DFT results

Compound & Symmetry & System & Method & Remark & Result \\
\hline
N vacancy plus F close to the interface between SiO$_2$ and a polar face of GaN & - & 5.9 Å into the GaN from interface 2, the N face, (000-1), of GaN against SiO2 & hybrid DFT (HSE06) & one site in one model; this method missed its lab check & E(+2/0) − E$_V$, with E$_V$ of GaN 2.69 eV \\
the aqueous cleavage of the In-N bond of InCl2(H2O)-NHIn(OH)2(H2O) (a cluster model of InN) by HCl & - & 3 further explicit waters, etchant at 1 mol/L, its parts already together, a path on which the metal first binds the new group & r²SCAN-D4/SMD//B3LYP-D4 & this method missed its lab check; the change with temperature is unreliable; the metal has fewer neighbors than in many solids, so may react far more easily than its film; the metal may hold too few waters; ωB97M-V's barriers on metals are below measured ones; forms with a further bridge, which can be much lower, were left out & log10 of the per-bond transition state theory rate in s⁻¹ at 80 °C with 1 M preformed etchant complex 3.9 \\
layered hexagonal Al$_{0.75}$Sc$_{0.25}$N (layers constrained to be planar) co-doped with 2.08% Si on the cation sublattice and 2.08% C on the anion sublattice & - & stress-free, one quasi-random Al35Sc12SiCN47 cell & DFT (PBEsol) & not checked against measurements & unit-cell parameter a 3.396 angstrom; c-axis lattice parameter 4.256 angstrom \\
aluminum fluoride AlF$_3$ & - & knocked-on aluminum atom, α-AlF3 structure, bonded to 6 F, 176-atom cell at 0 K, kicked along [-0.28 1 -0.72 -0.28], 24° from pointing at a bonded neighbour, on a line that passes 0.8 Å from the F atom 1.6 Å ahead & r²SCAN molecular dynamics & not checked against measurements; a lower window of damage may have been missed & threshold displacement energy for any permanent damage 70.8 eV; E$_d$ (Frenkel defect, not necessarily of the primary knock-on atom) 70.8 eV \\
amorphous multicomponent oxide with In, Ga and Zn cations in a mole ratio of 1:2:1 & - & Zn atom (bonded to 4 O; 3.82 Å from the defect) at an O vacancy holding one H (charge -1; as H on metal; the missing O was bonded to 2 In, 1 Ga and 1 Zn; nearest metals Zn at 1.9 Å, In at 2.3 Å, In at 2.3 Å, Ga at 2.5 Å and In at 3.4 Å) & LAK on r²SCAN geometries & such values missed their lab check; a learned potential made the glass; it may ionize in a larger cell; metals trap two of the electrons, and in HSE06 such forms are almost never as stable as charge +1 & ⁶⁷Zn C_Q 16.5 MHz \\
OH-terminated 4H-SiC(0001), one OH per outermost Si atom & - & ordered monolayer of the silanetriol C7H10O3Si (O-H* + R-Si(OH)3 → O-Si(OH)2R* + H2O, R = benzyl) & rev-vdW-DF2 & not checked against measurements; on the hexagonally stacked one of this polytype's two terraces; the silanes aren't cross-linked; a small difference, which magnifies errors & energy change per molecule added on taking the packing density from 3.49 to 4.07 per nm² (negative if energy is released) 0.2 eV; energy change per molecule added on taking the packing density from 4.07 to 4.88 per nm² (negative if energy is released) 3.3 eV \\
bare (110) facet of InAs & - & etch step COF2(g) → COF (on 1 As) + F (on 1 In) (COF2 breaking its C-F bond), 1.57 nm² cell & r²SCAN+rVV10 & the saddle covers only a later part of the step & F-C separation at the saddle point (bond broken in the reaction) 1.43 angstrom; lower bound on the magnitude of the transition-state imaginary frequency 29 1/cm \\
decomposition CH$_3$CHCH$_2$N(CH$_3$)CH$_3$* → CH$_3$CHCH$_2$* + N(CH$_3$)$_2$* on θ-CuAl$_2$(101) with Al/Cu termination & - & - & optB88-vdW//rev-vdW-DF2 & not checked against measurements & reaction energy with each species adsorbed separately -0.20 eV \\
indium gallium zinc oxide InGaZnO$_4$ & - & knocked-on oxygen atom, layered, Ga/Zn-ordered structure, axes b < a < c, bonded to 2 Ga and 2 Zn, 182-atom cell at 0 K, kicked along [0.54 1 0.46], 52° from pointing at a bonded neighbour, on a line that passes 1.1 Å from the In atom 4.6 Å ahead & r²SCAN molecular dynamics & this method missed its lab check in oxides; may be off, as a trajectory didn't conserve energy well; may depend on the k-points and the cell's size & threshold displacement energy for any permanent damage 13.7 eV; E$_d$ (Frenkel defect, not necessarily of the primary knock-on atom) 13.7 eV \\
hafnium silicide HfSi$_2$ & Cmcm, orthorhombic & C49 structure, axes c < a < b, in tension along [001], other stresses relaxed & DFT (r2SCAN) & - & separation of the neighboring silicon atoms pulled apart most under tensile loading to 0% strain 2.390 angstrom; separation of the neighboring silicon atoms pulled apart most under tensile loading to 1% strain 2.398 angstrom; separation of the neighboring silicon atoms pulled apart most under tensile loading to 2.5% strain 2.412 angstrom; separation of the neighboring silicon atoms pulled apart most under tensile loading to 5% strain 2.435 angstrom; separation of the neighboring silicon atoms pulled apart most under tensile loading to 7.5% strain 2.454 angstrom; separation of the neighboring silicon atoms pulled apart most under tensile loading to 10% strain 2.476 angstrom \\
adsorbate-free Ir(111) surface & - & ordered monolayer of the phosphonic acid C6H6F9O3P (R-PO(OH)2 → RPO3H* + ½ H2, R = 1H,1H,2H,2H-perfluorohexyl), 2.24 molecules per nm², 1 per cell & BEEF-vdW on rev-vdW-DF2 geometries & not checked against measurements & bare-substrate work function 5.72 eV \\
borophosphosilicate glass with three B and two P to 14 Si (modelled as Si28B6P4O75) & - & reaction P=O + H2 → P(H)-OH of one molecule with one P=O bond, at one 1.45 Å bond picked as typical, with the attacked P bonded to O at 1.45, O at 1.57, O at 1.57 and O at 1.58 Å, and the double bond's O to 1 P & PBE0-D3(BJ) on r²SCAN+rVV10 geometries & the same calculation in r2SCAN+rVV10 missed its lab check on reaction energies; the glass is a bond-switching model & reaction energy relative to the gas-phase molecule and the pristine glass (negative = exothermic) 0.61 eV \\
Si(001)-(2×1) surface terminated with hydrogen except at the reaction site & - & band of the bend of GeH bonded to Ge and Si (the higher in wavenumber of 2 such; one mode per cell) at the reacting site after the step GeH3* → GeH* + H2(g) (at the two atoms of one dimer (Ge-GeH3 and Ge-H)), 2.4 nm² cell & r²SCAN+rVV10 & not checked against measurements; the product may have lower forms & surface-normal component of the infrared intensity per cell 1.2 km/mol \\
aluminum nitride AlN & - & Os$_{\mathrm{Al}}$ center, charge +2, spin 1/2, about Cs symmetry, nucleus: N with 1 Os at 1.88 Å and 3 Al at 1.95 to 1.98 Å, 1.88 Å from the atom with the most spin, mean of 2 alike & DD-PBE0 on HSE06 geometries & - & a$_{iso}$(¹⁴N) 0.17 MHz; ¹⁴N anisotropic hyperfine constant b (A∥ = a + 2b) 5.20 MHz; ¹⁴N quadrupole coupling constant e²qQ/h 1.48 MHz; spin-up minus spin-down electron count in the atom's Voronoi cell 0.086 electrons \\
F_O in amorphous Ga-Zn oxide (Ga:Zn = 1:5) & - & at an O site originally bonded to Zn at 1.88 Å, Zn at 1.90 Å, Ga at 1.98 Å & HISS & a learned potential made the glass; not checked against measurements; one site in one model & Fermi level, counted upwards from the conduction band minimum, at which the ion takes two electrons and parts into a neutral O vacancy and a distant ion (charge +1) 0.15 eV \\
hydroxylated monoclinic HfO$_2$(001) surface bearing 7.6 bridging OH per nm² & - & reaction O-H* + (O)2GaMe* → (O)3Ga* + CH4 (later ligand exchange; following O-H* + GaMe3 → O-GaMe2* + CH4 and then O-H* + O-GaMe2* → (O)2GaMe* + CH4; the grafted Ga is bonded to three O of the surface), 1.06 nm² cell & transition-state theory on rev-vdW-DF2//r²SCAN+rVV10 & r2SCAN+rVV10 missed its lab check on barriers; a higher saddle may lie on the way; may be largely strain & log₁₀ k at 100 °C (barrier crossing, k in s⁻¹) -16.4; log₁₀ k at 200 °C (barrier crossing, k in s⁻¹) -10.2; log₁₀ k at 300 °C (barrier crossing, k in s⁻¹) -6.2; log₁₀ k at 400 °C (barrier crossing, k in s⁻¹) -3.4 \\
CuAu-I ordered InGaAs$_2$ & P$\bar{4}$m2, tetragonal & V$_{\mathrm{As}}$–H$_{\mathrm{i}}$, In and Ga in alternate (001) planes (the real alloy is mostly random), charge +2, C2v symmetry, local vibrational mode: the 2nd highest of 3, a bend or wag of H across its bonds to In and In & RPBE at r²SCAN's lattice & the structure may be metastable in r2SCAN & harmonic wavenumber for a supercell of 64 lattice sites with single-k-point sampling 682 1/cm \\
clean, distorted cubic TaN(100) surface & - & Si atom (in I2Si; bonded to 2 I, and to Ta of the surface) of reacted SiI4 (split into I2Si (on Ta) and 2 × I (on Ta)), coverage 0.65 per nm² & r²SCAN on r²SCAN+rVV10 geometries & the thin slab distorts; the surface is metastable, as it has a lower form; other products may be lower & ground-state q$_{Bader}$(Si) 0.26 e; Bader atomic charge q(Si) in the core-hole final state, hole charge counted -0.09 e; gain in QTAIM electron population of the adsorbate due to the core hole (exaggerates the charge transfer) 0.99 \\
amorphous Al$_2$O$_3$ with an amorphous ZrO$_2$ overlayer & - & O atom (bonded to 3 Al at 1.73 to 1.87 Å; 2.7 Å from the defect's centre; 5.7 Å into the amorphous Al2O3 from the interface) at an O vacancy (charge 0; 4.2 Å into the amorphous Al2O3 from the interface) in a stack & HSE06 ΔSCF & atoms' shifts narrowly missed their lab check; one small model of the interface & defect-induced shift in the O 1s binding energy of the same atom -0.40 eV \\
amorphous multicomponent oxide with In, Ga and Zn cations in a mole ratio of 10:1:1 & - & In atom (bonded to 6 O; 3.85 Å from the defect) (the lower in coupling of 2 such) at an O vacancy (charge +2; the missing O was bonded to 2 In and 1 Zn; nearest metals Zn at 1.7 Å, In at 2.5 Å, In at 2.6 Å, In at 3.4 Å and In at 3.5 Å) & LAK on r²SCAN geometries & such values missed their lab check, which had only other elements; a learned potential made the glass; the sign means little, as η is near 1 & ¹¹⁵In NMR quadrupolar coupling parameter C_Q 129 MHz \\
PtS$_2$ monolayer supported on a polar α-In$_2$Se$_3$-like Al$_2$Te$_3$ monolayer & - & 2×2 on √3×√3 cells, rotated by 30°, the polar layer strained to fit, the polar layer's dipole away from PtS2, which lies on its sixfold side & rev-vdW-DF2 with spin-orbit coupling & not checked against measurements & valence band maximum relative to the vacuum above (at 0.40 of the way from Γ to K in the supercell's folded zone) -5.868 eV; contribution of layer 1 from the bottom to the valence band maximum 96 %; contribution of layer 2 from the bottom to the valence band maximum 4 %; conduction band minimum relative to the vacuum above (at 0.25 of the way from M to K in the supercell's folded zone) -5.107 eV; layer-resolved CBM weight (layer 1, numbered bottom to top) 86 %; layer-resolved CBM weight (layer 2, numbered bottom to top) 14 % \\
Zr-doped wurtzite Al$_{0.75}$Sc$_{0.25}$N with Zr on 6.25% of cation sites and charge-compensating vacancies on 2.08% of cation sites & - & (0001) film at +2% biaxial strain, one quasi-random Al32Sc12Zr3N48 cell, uniform polarization reversal through the layered hexagonal structure & r²SCAN+rVV10 & - & anion switching displacement relative to the cations (mean) 0.817 angstrom; Z* of an anion averaged over its travel -3.09 e \\
O migration toward the surface in the Si/Ti-terminated C54-TiSi$_2$(131) slab & - & axes a < b < c, 1.4 O atoms/nm², from its most stable site up to 2.15 Å deep to that on the surface & RPBE on rescaled rev-vdW-DF2 geometries & not checked against measurements; run without spin, though it may be magnetic & overall ΔE‡ (no ZPE correction) 0.10 eV \\
SiH3SiH2 adsorbed on Ru/Si-terminated CsCl-type RuSi(110) precovered with 16.5 Ru per nm² & - & 0.97 nm² cell & r²SCAN+rVV10//rev-vdW-DF2 & the same calculation in rev-vdW-DF2 missed its lab check on clean surfaces; may include the slab's own magnetism; the program warned about an electronic state; an adsorbed state may be short-lived & energy of formation from SiH$_4$(g) and H$_2$(g) -2.67 eV \\